Calculations on Mo on the Al site at the Σ3 (112)[1-10] symmetric tilt grain boundary of CsCl-type NiAl (GB solute coverage = 1.24 atoms nm⁻²) with RPBE (remark: not checked against measurements) yield a lowest segregation energy relative to the same kind of site in bulk NiAl (negative if bound) of -0.22 eV.